At the DFT (r2SCAN) level, H_i near the SiO₂/GaN interface, both polar faces of GaN (2.4 Å into the amorphous SiO2 from interface 2, the N face, (000-1), of GaN against SiO2, bonded to 1 O at charge +1, bonded to 1 Ga at charge -1) (remark: one site in one model; shallow levels aren't counted) shows a q (E_VBM ≤ E_F ≤ E_CBM, GaN) of 1 e.